According to r2SCAN, the V-Mn-Ru-Pt compound VMnRuPt (No. 47) has an average QTAIM charge of V of 1.17 e, an average QTAIM charge of Mn of 0.75 e, an average QTAIM charge of Ru of -0.61 e and an average QTAIM charge of Pt of -1.31 e.